First-principles data

Within r²SCAN, B4HoNi [Pbam, #55] is found to have a density of 7.78 g/cm³, an energy above competing phases of 48 meV/atom and a states at Fermi level of 0.29 per eV per atom. La3BeCl3 [Pm-3m] was studied in r2SCAN+rVV10, where its density equals 4.40 g/cm³, its cohesive energy equals 4.59 eV/atom and its states at Fermi level equals 0.247 per eV per atom. NiP4Si3 [P-43m, #215] was studied in r²SCAN, where its density equals 3.20 g/cm³, its energy above competing phases equals 17 meV/atom and its cohesive energy equals 4.31 eV/atom. Li15Sb2Sn [P-3m1, #164] was studied in r²SCAN, where its density equals 2.41 g/cm³, its energy above competing phases equals 19 meV/atom, its cohesive energy equals 2.19 eV/atom and its states at Fermi level equals 0.15 per eV per atom. Within r2SCAN+D4, AsIO4 [P4/n] is found to have a density of 4.65 g/cm³. Within r2SCAN+rVV10, gamma-TeO2 [P212121] is found to have a density of 5.55 g/cm³ and a cohesive energy of 3.84 eV/atom. In experiments on TeO2 (P41212), the cohesive energy is 3.57 eV per atom (heats of formation). In experiments on TeO2 (paratellurite, P41212), the density is 5.99 g/cm³ (298 K). Within r²SCAN, LiMo3Se3 [P63/m] is found to have a density of 5.65 g/cm³ and a cohesive energy of 4.42 eV/atom. AgLi2Si2 [I41/amd, #141] was studied in r²SCAN, where its density equals 3.77 g/cm³, its energy above competing phases equals 63 meV/atom, its cohesive energy equals 3.22 eV/atom and its states at Fermi level equals 0.17 per eV per atom. SrTlAs [Pnma] was studied in r2SCAN+rVV10, where its density equals 6.90 g/cm³ and its cohesive energy equals 3.26 eV/atom. ordered MgHf0.75Ti0.25Rh2 [Pm-3m, #221] was studied in GGA-PBEsol, where its density equals 10.21 g/cm³ and its states at Fermi level equals 0.21 per eV per atom. Within r²SCAN, LuNi4P2 [P42/mnm, #136] is found to have a density of 9.04 g/cm³, an energy above competing phases of -10 meV/atom, a cohesive energy of 5.11 eV/atom and a states at Fermi level of 0.66 per eV per atom. Within r²SCAN, Ir2ScZn [Fm-3m, #225] is found to have a density of 13.67 g/cm³, an energy above competing phases of 53 meV/atom, a cohesive energy of 5.60 eV/atom and a states at Fermi level of 0.46 per eV per atom. Within r²SCAN, Cs2F6PbSr [Pc, #7] is found to have a density of 5.14 g/cm³ and a cohesive energy of 4.31 eV/atom. Na2TlPb [Fm-3m] was studied in r²SCAN, where its density equals 6.99 g/cm³, its energy above competing phases equals 48 meV/atom, its cohesive energy equals 1.93 eV/atom and its states at Fermi level equals 0.58 per eV per atom. chalcopyrite GeP2Zn was studied in r2SCAN+rVV10, where its density equals 4.21 g/cm³, its energy above competing phases equals -46 meV/atom and its cohesive energy equals 3.49 eV/atom. Experimentally, it has a density of 4.12 g/cm³ (single crystal). Within r²SCAN, NbIrSi [Pnma] is found to have a density of 11.72 g/cm³, an energy above competing phases of -209 meV/atom, a cohesive energy of 7.01 eV/atom and a states at Fermi level of 0.19 per eV per atom. Within optB86b-vdW, Br2OOs [Immm, #71] is found to have a density of 7.27 g/cm³, an energy above competing phases of -21 meV/atom and a states at Fermi level of 0.09 per eV per atom. Within r²SCAN, IrSbS [Pmn21] is found to have a density of 9.87 g/cm³. In the lab, IrSbS (pyrite type, P213) shows a density of 10.45 g/cm³ (298 K, ordered, X-ray density). Within r²SCAN, B2CoV [Pnma, #62] is found to have a density of 6.43 g/cm³, an energy above competing phases of 109 meV/atom, a cohesive energy of 5.94 eV/atom and a states at Fermi level of 0.59 per eV per atom. Br4Cs2Sb [I4/mmm, #139] was studied in r2SCAN+rVV10, where its density equals 3.98 g/cm³, its energy above competing phases equals 145 meV/atom, its cohesive energy equals 2.81 eV/atom and its states at Fermi level equals 0.13 per eV per atom. Within r²SCAN, B2Ir3Sr [P6/mmm, #191] is found to have a density of 13.84 g/cm³, an energy above competing phases of 35 meV/atom and a states at Fermi level of 0.17 per eV per atom. Within r2SCAN+rVV10, I6K2Te [P21/c, #14] is found to have a density of 4.34 g/cm³, an energy above competing phases of -33 meV/atom and a cohesive energy of 2.31 eV/atom. BN5Sr2 [R-3m, #166] was studied in r²SCAN, where its density equals 2.93 g/cm³, its energy above competing phases equals 42 meV/atom and its cohesive energy equals 5.02 eV/atom. Within r²SCAN, BeLi6O4 [Fd-3m, #227] is found to have a density of 2.17 g/cm³, an energy above competing phases of 20 meV/atom and a cohesive energy of 4.39 eV/atom. Within r²SCAN, NaO2Ta [P-6m2, #187] is found to have a density of 9.00 g/cm³, an energy above competing phases of 31 meV/atom and a cohesive energy of 6.11 eV/atom. Be4Ni3Pt [Im-3m, #229] was studied in r²SCAN, where its density equals 8.95 g/cm³, its cohesive energy equals 4.88 eV/atom and its states at Fermi level equals 0.353 per eV per atom. Within r²SCAN, CaGeLi2O4 [I-42m, #121] is found to have a density of 3.65 g/cm³. Within r²SCAN, GeMg2Ru2 [P4/mbm, #127] is found to have a density of 6.46 g/cm³, an energy above competing phases of 27 meV/atom, a cohesive energy of 4.22 eV/atom and a states at Fermi level of 0.46 per eV per atom. GaOCl [Pca21] was studied in r2SCAN+D4, where its density equals 3.40 g/cm³ and its energy above competing phases equals 1 meV/atom. Within r²SCAN, Ba2SeO5 [I4mm] is found to have a density of 5.25 g/cm³, an energy above competing phases of 28 meV/atom and a cohesive energy of 4.67 eV/atom. B2Li2Mg [R-3m, #166] was studied in r2SCAN+rVV10, where its density equals 1.47 g/cm³, its energy above competing phases equals 50 meV/atom, its cohesive energy equals 3.67 eV/atom and its states at Fermi level equals 0.21 per eV per atom. AgAs2CaFe [P21/c, #14] was studied in r²SCAN, where its density equals 5.58 g/cm³, its energy above competing phases equals 13 meV/atom and its cohesive energy equals 3.64 eV/atom.